Simulation summary

With r2SCAN+rVV10, we obtain for Pca2₁ HfO$_{2}$ ((001) film, -3% biaxial strain, single domain, axis 1 = long axis, axis 3 ∥ P (fluorite reference)) (remark: not checked against measurements) a piezoelectric constant e$_{33}$ of -0.51 C/m2, a piezoelectric constant e$_{31}$ of -0.71 C/m2, a piezoelectric constant e$_{32}$ of -1.61 C/m2, a piezoelectric constant e$_{15}$ of 0.02 C/m2 and a piezoelectric constant e$_{24}$ of 0.84 C/m2.
With r²SCAN, we obtain for Mg-Si co-doped wurtzite AlN with 4.17% Mg and 4.17% Si on the cation sites (stress-free, Al$_{44}$Mg$_{2}$Si$_{2}$N$_{48}$ SQS supercell, one configuration, monodomain) (remark: not checked against measurements) a piezoelectric constant e$_{33}$ of 1.45 C/m2, a piezoelectric constant e$_{31}$ of -0.57 C/m2, a piezoelectric constant e$_{15}$ of -0.30 C/m2 and an e$_{31}$,f of -0.98 C/m2.
With HSE06, we obtain for the polar Pca2₁ phase of ZrO$_{2}$ with 12.5 cat.% Gd and F on 6.25% of anion sites (mechanically free, single Zr$_{28}$Gd$_{4}$O$_{60}$F$_{4}$ SQS, monodomain, long axis as 1, polarization as 3, sign of P taken from the fluorite reference) (remark: not checked against measurements) a piezoelectric constant e$_{33}$ of -1.19 C/m2, a piezoelectric constant e$_{31}$ of -1.76 C/m2, a piezoelectric constant e$_{32}$ of -1.42 C/m2, a piezoelectric constant e$_{15}$ of -0.28 C/m2 and a piezoelectric constant e$_{24}$ of 0.57 C/m2.
With r²SCAN, we obtain for orthorhombic Pca2_1 Hf$_{0.5}$Zr$_{0.5}$O$_{2}$ with Gd and Sc on 6.25% and 6.25% of the cation sites and compensating V_O on 3.12% of the O sites (mechanically free, single Hf$_{14}$Zr$_{14}$Gd$_{2}$Sc$_{2}$O$_{62}$ SQS, monodomain, long axis as 1, polarization as 3, sign of P taken from the fluorite reference) (remark: not checked against measurements; the polar phase is strongly distorted; functionals disagree widely) a piezoelectric constant e$_{33}$ of -0.03 C/m2.
Calculations on aluminum-doped HfO$_{2}$ in the polar Pca2_1 phase, Al on 6.25% of cation sites with compensating V_O on 1.56% of O sites (single-domain (111) epitaxial film at -2% in-plane biaxial strain, single Hf$_{30}$Al$_{2}$O$_{63}$ SQS, 1 ∥ long axis, 3 ∥ polarization defined relative to the fluorite phase) with r²SCAN (remark: not checked against measurements; the polar phase is strongly distorted) yield a piezoelectric constant e$_{33}$ of -1.00 C/m2, a piezoelectric constant e$_{31}$ of -1.04 C/m2, a piezoelectric constant e$_{32}$ of -1.36 C/m2, a piezoelectric constant e$_{15}$ of -0.11 C/m2 and a piezoelectric constant e$_{24}$ of 1.69 C/m2.
With PBEsol, we obtain for Zn$_{0.67}$Mg$_{0.33}$O (wurtzite), Zr content 4.17% of cation sites, compensating cation vacancies 4.17% of cation sites (stress-free, Zn$_{28}$Mg$_{16}$Zr$_{2}$O$_{48}$ SQS supercell, one configuration, monodomain) (remark: not checked against measurements) a piezoelectric constant e$_{33}$ of 1.58 C/m2, a piezoelectric constant e$_{31}$ of -0.47 C/m2, a piezoelectric constant e$_{15}$ of -0.37 C/m2 and an e$_{31}$,f of -1.63 C/m2.
Calculations on Ca-Si co-doped wurtzite Al$_{0.75}$Sc$_{0.25}$N with 4.17% Ca and 4.17% Si on the cation sites (stress-free, Al$_{32}$Sc$_{12}$Si$_{2}$Ca$_{2}$N$_{48}$ SQS supercell, one configuration, monodomain) with r²SCAN (remark: not checked against measurements) yield a piezoelectric constant e$_{33}$ of 2.11 C/m2, a piezoelectric constant e$_{31}$ of -0.66 C/m2, a piezoelectric constant e$_{15}$ of -0.30 C/m2 and an e$_{31}$,f of -1.72 C/m2.
Calculations on zinc-doped Hf$_{0.5}$Zr$_{0.5}$O$_{2}$ in the polar Pca2_1 phase, Zn on 3.12% of cation sites with compensating V_O on 1.56% of O sites (single-domain (111) epitaxial film at -2% in-plane biaxial strain, single Zr$_{16}$Hf$_{15}$ZnO$_{63}$ SQS, 1 ∥ long axis, 3 ∥ polarization defined relative to the fluorite phase) with PBEsol (remark: not checked against measurements) yield a piezoelectric constant e$_{33}$ of -1.82 C/m2, a piezoelectric constant e$_{31}$ of -1.20 C/m2, a piezoelectric constant e$_{32}$ of -1.73 C/m2, a piezoelectric constant e$_{15}$ of -0.18 C/m2 and a piezoelectric constant e$_{24}$ of 0.71 C/m2.
With r2SCAN+rVV10, we obtain for polar orthorhombic (Pca21) ZrO2 with Sc on 18.8% of the cation sites and compensating vacancies on 4.69% of the O sites (stress-free, one quasi-random Zr26Sc6O61 cell, single domain, axis 1 the long one and 3 along the polarization as counted from fluorite) (remark: not checked against measurements; a more distorted form of the stress-free polar phase is lower; functionals disagree widely) a piezoelectric constant e$_{33}$ of -0.27 C/m2.
With r²SCAN, we obtain for Lu-doped wurtzite GaN with Lu on 25% of cation sites (stress-free, Ga$_{36}$Lu$_{12}$N$_{48}$ SQS supercell, one configuration, monodomain) (remark: not checked against measurements) a piezoelectric constant e$_{33}$ of 1.45 C/m2, a piezoelectric constant e$_{31}$ of -0.53 C/m2, a piezoelectric constant e$_{15}$ of -0.27 C/m2 and an e$_{31}$,f of -1.17 C/m2.
Calculations on Lu-doped wurtzite GaN with Lu on 16.7% of cation sites (stress-free, Ga$_{40}$Lu$_{8}$N$_{48}$ SQS supercell, one configuration, monodomain) with HSE06 (remark: not checked against measurements) yield a piezoelectric constant e$_{33}$ of 1.25 C/m2, a piezoelectric constant e$_{31}$ of -0.50 C/m2, a piezoelectric constant e$_{15}$ of -0.29 C/m2 and an e$_{31}$,f of -0.98 C/m2.
With r2SCAN+rVV10, we obtain for wurtzite AlN with Mg on 8.33% of the cation sites and Sn on 8.33% of the cation sites (stress-free, one quasi-random Al40Mg4Sn4N48 cell, single domain) (remark: not checked against measurements) a piezoelectric constant e$_{33}$ of 1.64 C/m2, a piezoelectric constant e$_{31}$ of -0.64 C/m2, a piezoelectric constant e$_{15}$ of -0.36 C/m2 and an e$_{31}$,f of -1.16 C/m2.
Calculations on AlN (wurtzite), Hf content 6.25% of cation sites, compensating cation vacancies 2.08% of cation sites ((0001) film, 0% biaxial strain, one Al$_{44}$Hf$_{3}$N$_{48}$ SQS, single-domain) with r2SCAN+rVV10 (remark: not checked against measurements) yield a piezoelectric constant e$_{33}$ of 1.71 C/m2, a piezoelectric constant e$_{31}$ of -0.57 C/m2, a piezoelectric constant e$_{15}$ of -0.32 C/m2 and an e$_{31}$,f of -1.15 C/m2.
With LDA, we obtain for Y,Nb-codoped polar orthorhombic ZrO$_{2}$ (Pca2₁) with 3.12% Y and 3.12% Nb on the cation sites (mechanically free, single Zr$_{30}$YNbO$_{64}$ SQS, monodomain, long axis as 1, polarization as 3, sign of P taken from the fluorite reference) (remark: not checked against measurements) a piezoelectric constant e$_{33}$ of -1.80 C/m2, a piezoelectric constant e$_{31}$ of -1.30 C/m2, a piezoelectric constant e$_{32}$ of -1.73 C/m2, a piezoelectric constant e$_{15}$ of -0.19 C/m2 and a piezoelectric constant e$_{24}$ of 0.80 C/m2.
Calculations on ZnO (wurtzite), Hf content 4.17% of cation sites, compensating cation vacancies 4.17% of cation sites (stress-free, Zn$_{44}$Hf$_{2}$O$_{48}$ SQS supercell, one configuration, monodomain) with LDA (remark: not checked against measurements) yield a piezoelectric constant e$_{33}$ of 1.14 C/m2, a piezoelectric constant e$_{31}$ of -0.64 C/m2, a piezoelectric constant e$_{15}$ of -0.50 C/m2 and an e$_{31}$,f of -1.31 C/m2.
With PBEsol, we obtain for polar orthorhombic (Pca21) Hf0.5Zr0.5O2 with La on 6.25% of the cation sites, Ga on 6.25% of the cation sites and compensating vacancies on 3.12% of the O sites (stress-free, one quasi-random Hf14Zr14La2Ga2O62 cell, single domain, axis 1 the long one and 3 along the polarization as counted from fluorite) (remark: not checked against measurements) a piezoelectric constant e$_{33}$ of -1.24 C/m2, a piezoelectric constant e$_{31}$ of -1.04 C/m2, a piezoelectric constant e$_{32}$ of -1.34 C/m2, a piezoelectric constant e$_{15}$ of -0.12 C/m2 and a piezoelectric constant e$_{24}$ of 0.48 C/m2.
With r2SCAN+rVV10, we obtain for the polar Pca2₁ phase of ZrO$_{2}$ with 3.12 cat.% La and Cl on 1.56% of anion sites (mechanically free, single Zr$_{31}$LaO$_{63}$Cl SQS, monodomain, long axis as 1, polarization as 3, sign of P taken from the fluorite reference) (remark: not checked against measurements) a piezoelectric constant e$_{33}$ of -1.64 C/m2, a piezoelectric constant e$_{31}$ of -1.81 C/m2, a piezoelectric constant e$_{32}$ of -1.90 C/m2, a piezoelectric constant e$_{15}$ of -0.29 C/m2 and a piezoelectric constant e$_{24}$ of 0.67 C/m2.
With r²SCAN, we obtain for wurtzite Al$_{0.75}$Sc$_{0.25}$N in which Mg replaces 18.8% of the cations and 6.25% of the N sites are left vacant for charge compensation (stress-free, Al$_{27}$Sc$_{12}$Mg$_{9}$N$_{45}$ SQS supercell, one configuration, monodomain) (remark: not checked against measurements) a piezoelectric constant e$_{33}$ of 3.25 C/m2, a piezoelectric constant e$_{31}$ of -0.68 C/m2, a piezoelectric constant e$_{15}$ of -0.19 C/m2 and an e$_{31}$,f of -4.21 C/m2.
With r2SCAN+rVV10, we obtain for aluminum-doped Hf$_{0.5}$Zr$_{0.5}$O$_{2}$ in the polar Pca2_1 phase, Al on 6.25% of cation sites with compensating V_O on 1.56% of O sites (single-domain (111) epitaxial film at -1% in-plane biaxial strain, single Hf$_{15}$Zr$_{15}$Al$_{2}$O$_{63}$ SQS, 1 ∥ long axis, 3 ∥ polarization defined relative to the fluorite phase) (remark: not checked against measurements) a piezoelectric constant e$_{33}$ of -1.96 C/m2, a piezoelectric constant e$_{31}$ of -1.68 C/m2, a piezoelectric constant e$_{32}$ of -1.97 C/m2, a piezoelectric constant e$_{15}$ of -0.21 C/m2 and a piezoelectric constant e$_{24}$ of 0.83 C/m2.
With r²SCAN, we obtain for Ca-V co-doped wurtzite AlN with 33.3% Ca and 16.7% V on the cation sites (stress-free, Al$_{24}$Ca$_{16}$V$_{8}$N$_{48}$ SQS supercell, one configuration, monodomain) (remark: not checked against measurements) a piezoelectric constant e$_{33}$ of 0.63 C/m2, a piezoelectric constant e$_{31}$ of -0.67 C/m2, a piezoelectric constant e$_{15}$ of -0.31 C/m2 and an e$_{31}$,f of -0.94 C/m2.
With HSE06, we obtain for wurtzite Al0.75Sc0.25N with Mg on 2.08% of the cation sites and Si on 2.08% of the cation sites (stress-free, one quasi-random Al34Sc12SiMgN48 cell, single domain) (remark: not checked against measurements) a piezoelectric constant e$_{33}$ of 2.19 C/m2, a piezoelectric constant e$_{31}$ of -0.69 C/m2, a piezoelectric constant e$_{15}$ of -0.28 C/m2 and an e$_{31}$,f of -1.81 C/m2.
Calculations on Ti-alloyed polar Pca2₁ ZrO$_{2}$ with Ti on 6.25% of cation sites (single-domain (001) epitaxial film at +3% in-plane biaxial strain, single Zr$_{30}$Ti$_{2}$O$_{64}$ SQS, 1 ∥ long axis, 3 ∥ polarization defined relative to the fluorite phase) with LDA (remark: not checked against measurements) yield a piezoelectric constant e$_{33}$ of -2.54 C/m2, a piezoelectric constant e$_{31}$ of -3.39 C/m2, a piezoelectric constant e$_{32}$ of -2.38 C/m2, a piezoelectric constant e$_{15}$ of -0.68 C/m2 and a piezoelectric constant e$_{24}$ of 0.61 C/m2.
Calculations on polar orthorhombic (Pca21) ZrO2 ((001) film at +1% biaxial strain, single domain, axis 1 the long one and 3 along the polarization as counted from fluorite) with PBEsol (remark: not checked against measurements) yield a piezoelectric constant e$_{33}$ of -1.88 C/m2, a piezoelectric constant e$_{31}$ of -2.13 C/m2, a piezoelectric constant e$_{32}$ of -1.91 C/m2, a piezoelectric constant e$_{15}$ of -0.40 C/m2 and a piezoelectric constant e$_{24}$ of 0.71 C/m2.
Calculations on polar orthorhombic (Pca21) ZrO2 with Lu on 6.25% of the cation sites and Ta on 6.25% of the cation sites (stress-free, one quasi-random Zr28Lu2Ta2O64 cell, single domain, axis 1 the long one and 3 along the polarization as counted from fluorite) with r²SCAN (remark: not checked against measurements) yield a piezoelectric constant e$_{33}$ of -1.47 C/m2, a piezoelectric constant e$_{31}$ of -2.04 C/m2, a piezoelectric constant e$_{32}$ of -1.85 C/m2, a piezoelectric constant e$_{15}$ of -0.31 C/m2 and a piezoelectric constant e$_{24}$ of 0.75 C/m2.
With PBEsol, we obtain for Be-doped wurtzite ZnO with Be on 50% of cation sites (stress-free, Zn$_{24}$Be$_{24}$O$_{48}$ SQS supercell, one configuration, monodomain) (remark: not checked against measurements; functionals disagree widely) a piezoelectric constant e$_{33}$ of 0.70 C/m2.
With HSE06, we obtain for wurtzite AlN with Ca on 25% of the cation sites and Ge on 25% of the cation sites (stress-free, one quasi-random Al24Ca12Ge12N48 cell, single domain) (remark: not checked against measurements) a piezoelectric constant e$_{33}$ of 1.33 C/m2, a piezoelectric constant e$_{31}$ of -0.51 C/m2, a piezoelectric constant e$_{15}$ of -0.27 C/m2 and an e$_{31}$,f of -1.04 C/m2.
Calculations on polar orthorhombic (Pca21) Hf0.5Zr0.5O2 with Ta on 6.25% of the cation sites and N on 3.12% of the anion sites (stress-free, one quasi-random Hf15Zr15Ta2O62N2 cell, single domain, axis 1 the long one and 3 along the polarization as counted from fluorite) with HSE06 (remark: not checked against measurements) yield a piezoelectric constant e$_{33}$ of -1.30 C/m2, a piezoelectric constant e$_{31}$ of -2.14 C/m2, a piezoelectric constant e$_{32}$ of -1.64 C/m2, a piezoelectric constant e$_{15}$ of -0.39 C/m2 and a piezoelectric constant e$_{24}$ of 0.61 C/m2.
Calculations on polar orthorhombic (Pca21) Hf0.25Zr0.75O2 with Y on 12.5% of the cation sites and compensating vacancies on 3.12% of the O sites (stress-free, one quasi-random Zr21Hf7Y4O62 cell, single domain, axis 1 the long one and 3 along the polarization as counted from fluorite) with LDA (remark: not checked against measurements; a more distorted form of the stress-free polar phase is lower) yield a piezoelectric constant e$_{33}$ of -0.80 C/m2, a piezoelectric constant e$_{31}$ of 0.86 C/m2, a piezoelectric constant e$_{32}$ of -0.89 C/m2, a piezoelectric constant e$_{15}$ of 0.32 C/m2 and a piezoelectric constant e$_{24}$ of 0.95 C/m2.
Calculations on Ti-alloyed polar Pca2₁ ZrO$_{2}$ with Ti on 12.5% of cation sites (single-domain (001) epitaxial film at 0% in-plane biaxial strain, single Zr$_{28}$Ti$_{4}$O$_{64}$ SQS, 1 ∥ long axis, 3 ∥ polarization defined relative to the fluorite phase) with r²SCAN (remark: not checked against measurements) yield a piezoelectric constant e$_{33}$ of -2.30 C/m2, a piezoelectric constant e$_{31}$ of -4.07 C/m2, a piezoelectric constant e$_{32}$ of -2.93 C/m2, a piezoelectric constant e$_{15}$ of -0.54 C/m2 and a piezoelectric constant e$_{24}$ of 0.74 C/m2.
Calculations on polar o-ZrO$_{2}$ with 6.25% of the cations replaced by Sr, placed by filling adjacent cation planes normal to its b axis in turn, and 3.12% of the O sites vacant for compensation (σ = 0, Zr$_{30}$Sr$_{2}$O$_{62}$ simulation cell, monodomain, direction 1 = longest axis, direction 3 = +P defined from the fluorite structure) with PBEsol (remark: not checked against measurements) yield a piezoelectric constant e$_{33}$ of -1.16 C/m2, a piezoelectric constant e$_{31}$ of -1.37 C/m2, a piezoelectric constant e$_{32}$ of -1.54 C/m2, a piezoelectric constant e$_{15}$ of -0.40 C/m2 and a piezoelectric constant e$_{24}$ of 0.58 C/m2.
Calculations on polar orthorhombic (Pca21) HfO2 with Nd on 6.25% of the cation sites and compensating vacancies on 1.56% of the O sites ((111) film at 0% biaxial strain, one quasi-random Hf30Nd2O63 cell, single domain, axis 1 the long one and 3 along the polarization as counted from fluorite) with r²SCAN (remark: not checked against measurements) yield a piezoelectric constant e$_{33}$ of -1.32 C/m2, a piezoelectric constant e$_{31}$ of -1.79 C/m2, a piezoelectric constant e$_{32}$ of -1.49 C/m2, a piezoelectric constant e$_{15}$ of -0.32 C/m2 and a piezoelectric constant e$_{24}$ of 0.58 C/m2.
Calculations on wurtzite AlN with Sr on 4.17% of the cation sites and Sn on 4.17% of the cation sites (stress-free, one quasi-random Al44Sr2Sn2N48 cell, single domain) with r2SCAN+rVV10 (remark: not checked against measurements) yield a piezoelectric constant e$_{33}$ of 1.55 C/m2, a piezoelectric constant e$_{31}$ of -0.56 C/m2, a piezoelectric constant e$_{15}$ of -0.37 C/m2 and an e$_{31}$,f of -1.04 C/m2.